DFT results

In₂P₂S₆ in Pc, #7; HSE06; calculated lowest direct bandgap 1.43 eV; calculated band gap with SOC 1.26 eV
La2HgO4 in C2/m; HSE06; calculated lowest direct bandgap 3.99 eV; calculated band gap with SOC 3.80 eV; calculated Eg^dir (with SOC) 4.00 eV